Calculated properties

At the DFT-r2SCAN level, Ni on Si's site at the perfect screw dislocation in Si in Fd-3m (Burgers vector 1/2⟨110⟩, line along ⟨110⟩, core structure: glide set, reconstructed with a double period, one defect per 15.4 Å of line) shows a d_min(Ni–X) in bulk, X = any neighboring atom, charge state -1 of 2.25 Å, a Löwdin partial charge of Ni in the bulk for the -1 charge state of 0.61 e and a Hirshfeld magnetic moment of Ni in the bulk in charge state -1 of 1.00 μB.